Computed values

rhombohedral hafnium carbide (Hf₄C₃) (R-3m) | r2SCAN meta-GGA | absorptive part of the interband relative permittivity at 3 eV 10 | absorptive part of the interband relative permittivity at 5 eV 8.0
orthorhombic Ba-Ca-Zn compound BaCa₄Zn₂ (Cmmm) | r2SCAN meta-GGA | absorptive part of the interband relative permittivity at 0.5 eV 66 | absorptive part of the interband relative permittivity at 0.75 eV 45 | absorptive part of the interband relative permittivity at 1 eV 32 | absorptive part of the interband relative permittivity at 1.25 eV 24 | absorptive part of the interband relative permittivity at 1.5 eV 14 | absorptive part of the interband relative permittivity at 2 eV 6.4